PW6B95-D3(BJ)//ωB97X-D3(BJ) run on pre-reaction complex of the gas-phase protolysis TaCl5 + HN(CH3)2 → Ta(N(CH3)2)Cl4 + HCl, multiplicity: singlet (remark: not checked against measurements) finished: enthalpy minus the summed enthalpies of the isolated reactants, all at 298 K = -126.0 kJ mol⁻¹
ωB97M-V//ωB97X-D3(BJ) run on HfH(CH3O)3···AlH2(CH3O) product complex formed by gas-phase ligand exchange between Hf(CH3O)4 and AlH3, multiplicity: singlet (remark: not checked against measurements) finished: enthalpy minus the summed enthalpies of the isolated reactants, all at 298 K = -181.6 kJ mol⁻¹
PBE0-D3(BJ)//ωB97X-D3(BJ) run on the reactant complex of the gas-phase silylation ScCl3 + SiHCl3 → Sc(SiCl3)Cl2 + HCl, singlet (remark: not checked against measurements) finished: enthalpy minus the summed enthalpies of the isolated reactants, all at 298 K = -59.1 kJ mol⁻¹
PBE0-D3(BJ)//ωB97X-D3(BJ) run on product complex of the gas-phase protolysis Ir(acac)(cod) + CH3OH → Ir(CH3O)(cod) + Hacac, singlet; Hacac: acetylacetone (enol), acac: acetylacetonate, cod: 1,5-cyclooctadiene (remark: not checked against measurements) finished: enthalpy minus the summed enthalpies of the isolated reactants, all at 298 K = 58.3 kJ mol⁻¹
PW6B95-D3(BJ)//ωB97X-D3(BJ) run on pre-reaction complex of the gas-phase protolysis RhCl(CO)2 + (CH3)2NNH2 → Rh(CH3N(CH3)NH)(CO)2 + HCl, multiplicity: singlet (remark: not checked against measurements) finished: enthalpy minus the summed enthalpies of the isolated reactants, all at 298 K = -151.4 kJ mol⁻¹
PBE0-D3(BJ)//ωB97X-D3(BJ) run on post-reactive complex for NH3 + Si(OCH3)(OSiH3)3 → Si(OH)(OSiH3)3 + CH3NH2 (gas phase), singlet; second reactant: a molecular model of a methoxy group; surface modeled: silica (remark: not checked against measurements) finished: enthalpy minus the summed enthalpies of the isolated reactants, all at 298 K = -57.1 kJ mol⁻¹
r2SCAN-D4//ωB97X-D3(BJ) run on reactant complex (RC) for gas-phase formation of MoH(N(SiH3)2)(CO)5 from Mo(CO)5 and SiH3NHSiH3, singlet; second reactant: a molecular model of an imide bridge; surface modeled: silicon nitride (remark: not checked against measurements) finished: enthalpy minus the summed enthalpies of the isolated reactants, all at 298 K = -94.2 kJ mol⁻¹
ωB97M-V//ωB97X-D3(BJ) run on the product complex of the gas-phase ligand exchange CrO2Cl2 + AlH3 → CrH(O)2Cl + AlH2Cl, singlet (remark: not checked against measurements) finished: enthalpy minus the summed enthalpies of the isolated reactants, all at 298 K = -228.8 kJ mol⁻¹